Computed values

## Zn3CdAs2I2 (C2), light: lamp, lifetime: 1, gap: HSE06, bands: semilocal
a photovoltaic cell's simulation (drift-diffusion, with HSE06's gap and AMSET on r2SCAN's bands) results
cell efficiency under the lamp: 27.8 %
open-circuit voltage under the lamp: 0.90 V
short-circuit current per watt under the lamp: 396 mA/W
fill factor under the lamp: 78 %

## AlInMgSiAs4 (I-4), light: lamp, lifetime: 1, gap: HSE06, bands: semilocal
a photovoltaic cell's simulation (drift-diffusion, with HSE06's gap and AMSET on r2SCAN's bands) results
cell efficiency under the lamp: 23.2 %
open-circuit voltage under the lamp: 0.93 V
short-circuit current per watt under the lamp: 315 mA/W
fill factor under the lamp: 79 %

## CuCd2AlSe4 (I-42m), light: lamp, lifetime: 1, gap: HSE06, bands: semilocal
a photovoltaic cell's simulation (drift-diffusion, with HSE06's gap and AMSET on r2SCAN's bands) results
cell efficiency under the lamp: 26.4 %
open-circuit voltage under the lamp: 0.80 V
short-circuit current per watt under the lamp: 441 mA/W
fill factor under the lamp: 75 %

## ordered Hg0.2Zn0.8Se (C2)
a photovoltaic cell's simulation (drift-diffusion, with HSE06's gap and AMSET on r2SCAN's bands) results
cell efficiency under the lamp: 27.5 %
fill factor under the lamp: 78 %
short-circuit current per watt under the lamp: 449 mA/W
open-circuit voltage under the lamp: 0.79 V

## chalcopyrite LiInTe2 (I-42d), light: lamp, lifetime: 1, gap: HSE06, bands: semilocal, shift: -0.3
a photovoltaic cell's simulation (drift-diffusion from r2SCAN and HSE06, with an input set by hand) results
remark: with an input set by hand
cell efficiency under the lamp: 28.4 %
open-circuit voltage under the lamp: 0.83 V
short-circuit current per watt under the lamp: 444 mA/W
fill factor under the lamp: 77 %

## SnS (P2_13), light: lamp, lifetime: 1, gap: HSE06, bands: semilocal
a photovoltaic cell's simulation (drift-diffusion, with HSE06's gap and AMSET on r2SCAN's bands) results
cell efficiency under the lamp: 13.2 %
open-circuit voltage under the lamp: 1.02 V
short-circuit current per watt under the lamp: 159 mA/W
fill factor under the lamp: 81 %

## ordered Hg0.25Zn0.75Se (I-42m), light: lamp, lifetime: 1, gap: HSE06, bands: semilocal, shift: 0.18
a photovoltaic cell's simulation (drift-diffusion from r2SCAN+rVV10 and HSE06, with an input set by hand) results
remark: with an input set by hand
cell efficiency under the lamp: 31.3 %
open-circuit voltage under the lamp: 0.87 V
short-circuit current per watt under the lamp: 460 mA/W
fill factor under the lamp: 78 %

## SnAlGaCdP4 (I-4), light: lamp, lifetime: 1, gap: HSE06, bands: semilocal
a photovoltaic cell's simulation (drift-diffusion, with HSE06's gap and AMSET on r2SCAN's bands) results
cell efficiency under the lamp: 26.3 %
open-circuit voltage under the lamp: 0.83 V
short-circuit current per watt under the lamp: 407 mA/W
fill factor under the lamp: 78 %